PBEsol on r²SCAN geometries predicts that Y substituting for W in amorphous W36Si14N50 (mean over sites) (remark: not checked against measurements; a learned potential made the glass; sites were chosen for an easy hop of the host's atom) has a barrier to hop into a neighbouring W vacancy of 1.16 eV.

PBEsol gives Ru at the Cu(111)/B1-TaN(111) CSL interface (Ta termination) (one solute atom per 0.72 nm², matched at 13:9 surface cells, rotated by 13.9°, TaN strained by -2.3% and -2.3%) (remark: not checked against measurements; an idealized interface, with no sites tried inside the TaN; the partner has distorted) a segregation energy from a substitutional site in bulk Cu (negative if bound) (most stable site) of -0.77 eV.

HSE06 gives W at a substitutional site (WGe) in Ge (at the measured lattice, charge -1, spin 1/2, about D2d symmetry, nucleus: Ge with 4 Ge at 2.44 to 2.46 Å, 4.01 Å from the atom with the most spin, mean of 8 alike) (remark: the isotropic part lacks core polarization) an isotropic ⁷³Ge hyperfine coupling a of -0.96 MHz and an axial ⁷³Ge hyperfine coupling b (A∥ = a + 2b) of -0.17 MHz.

HSE06 (relaxed in HSE06) gives interstitial oxygen in amorphous indium gallium zinc oxide (In:Ga:Zn = 1:1:2) (at a site where it rests at charge 0 as a peroxide ion, with O bonded to Ga at 1.93 Å, Zn at 2.04 Å, and O bonded to Ga at 1.89 Å, Zn at 1.97 Å) (remark: a learned potential made the glass; not checked against measurements, and a related check on crystals missed; one site in one model; includes a lasting rearrangement of the glass) an effective correlation energy U of -0.40 eV.

r2SCAN gives orthorhombic HfO2 (Pca21) (polar orthorhombic structure, axes b < c < a, in shear on (110) along [001], other stresses relaxed) a distance between the Hf-O neighbours that the load stretches most (at 8.8% shear strain) of 2.454 Å and a distance between the Hf-O neighbours that the load stretches most (at 9.2% shear strain) of 2.515 Å.

PBEsol on r²SCAN geometries predicts that Sn_i in amorphous Ta3N5 (charge +2, Fermi level at mid-gap, mean over cells' lowest sites) (remark: not checked against measurements; a learned potential made the glass) has a solution energy (against bulk Sn) of -1.05 eV and a solution energy (against a free Sn atom) of -4.62 eV.

HSE06 ΔSCF on r²SCAN geometries gives the vacancy–Ga complex (VAs–GaAs) in GaAs (charge -1, atom: Ga with 4 Ga at 2.34 to 2.42 Å, part of the defect) (remark: such values missed their lab check, which had only other elements; one k-point can split like atoms by about 0.3 eV) a core-level Ga 2p binding-energy shift (relative to the perfect crystal) of -1.85 eV.

RPBE//rev-vdW-DF2 gives the reaction Rh(MeCp)* → Rh* + (MeCp)* on Rh(100) (remark: this method puts whole depositions too far uphill; a ligand is bound by another atom than usual; an adsorbate's ring lies on the surface, and has nearly left its metal) a reaction energy (each species adsorbed separately) of -0.29 eV.

optB88-vdW//rev-vdW-DF2 gives MoO2Br2 on the Si-terminated (110) surface of Mo3Si precovered with 14.8 H/nm² (1.35 nm² cell) (remark: the same calculation in rev-vdW-DF2 missed its lab check on clean surfaces; the layer rearranges into a higher form than its reference, and a lower one may exist; it may split as it lands) a change in adsorption energy from the clean surface (positive if weaker) of 0.47 eV.

r2SCAN predicts that an O atom (bonded to 4 In; 3.01 Å from the defect) at an O vacancy holding two H (charge 0; as two H on metals; the missing O was bonded to 3 In; nearest metals In at 2.0 Å, In at 2.1 Å, In at 2.2 Å, In at 3.3 Å and Zn at 3.3 Å) in indium zinc oxide (amorphous, 5 In per 1 Zn) (remark: such values missed their lab check; a learned potential made the glass) has a quadrupole coupling C_Q of ¹⁷O of 1.85 MHz and a field-gradient asymmetry η of 0.76.

LC-ωPBE-D3(BJ)/SMD//B3LYP-D4 predicts that aqueous-phase Si–N bond breaking by H3PO4 in silicon nitride modeled by the Si(NH2)2(OH)-NHSiH3 cluster (6 further explicit waters, etchant at 1 mol/L, associative path) (remark: this method missed its lab check) has a Gibbs energy of the reactant complex relative to the separated reactants (25 °C) of -17.2 kJ/mol, a Gibbs energy of the first transition state relative to the separated reactants (Si-O forms, 25 °C) of 12.4 kJ/mol, a Gibbs energy of the first intermediate relative to the separated reactants (adduct, 25 °C) of -31.1 kJ/mol, a Gibbs energy of the second transition state relative to the separated reactants (2 H transfers, 25 °C) of -19.6 kJ/mol, a Gibbs energy of the second intermediate relative to the separated reactants (adduct, 25 °C) of -64.3 kJ/mol and a Gibbs energy of the third transition state relative to the separated reactants (Si-O forms, 25 °C) of -20.3 kJ/mol.

binary-encounter-Bethe (BEB) theory on G0W0 levels//ωB97X-D3(BJ) gives gaseous GaMe(OH)2 (name: dihydroxo(methyl)gallium) (remark: this method missed its lab check) a peak total electron-impact ionization cross section of 10.1 Å².

rev-vdW-DF2 predicts that an ordered monolayer of the phosphonic acid C11H25O3P (R-PO(OH)2 → RPO3H* + H*, R = undecyl, H* on a surface anion) on clean AlN(10-10) surface (2.59 molecules per nm², 2 per cell) (remark: this kind of calculation missed its lab check; such changes were mostly too negative; protons moved, so the layer isn't quite the equation's product) has a change in work function on coating (the step in the vacuum level, with no band bending) of 1.63 eV.

PBEsol predicts that the band of the antisymmetric C-H stretch of CH3 bonded to O (4 modes per cell) at the reacting site after the step N-H* + Si(nPr)(OMe)3 → N-Si(nPr)(OMe)2* + MeOH on NH2/NH-terminated β-Si3N4(0001) (6.0 NH2 nm⁻², 6.0 NH nm⁻²) (1.5 nm² cell) (remark: not checked against measurements; the product may have lower forms) has an infrared intensity (per cell, field normal to the surface) of 11 km/mol.

ωB97M-V/SMD//B3LYP-D4 predicts that H3PO4-promoted Si–O bond cleavage by water in the titanium silicate cluster SiF3-OTi(OH)3 in aqueous solution (3 further explicit waters, etchant at 1 mol/L, associative path) (remark: this method missed its lab check; the metal has fewer neighbors than in many solids, so may react far more easily than its film; the metal may hold too few waters; forms with a further bridge, which can be much lower, were left out) has a Gibbs energy barrier at 25 °C (largest rise from the reactants or any minimum reached first, even off the path) of 53.9 kJ/mol and a log10 of the Eyring rate per bond in s⁻¹ (25 °C, 1 mol/L of etchant) of 3.4.

binary-encounter-Bethe (BEB) theory on G0W0 levels//ωB97X-D3(BJ) gives gaseous CH2ClBr (name: bromochloromethane) (remark: not checked against measurements) a total electron-impact ionization cross section at 12 eV of 0.319 Å², a total electron-impact ionization cross section at 15 eV of 1.75 Å², a total electron-impact ionization cross section at 20 eV of 4.23 Å², a total electron-impact ionization cross section at 30 eV of 7.55 Å², a total electron-impact ionization cross section at 50 eV of 10.0 Å² and a total electron-impact ionization cross section at 70 eV of 10.4 Å².